Computed values

CaCdAgIn [F-43m] / DFT-HSE06 / compression modulus 49 GPa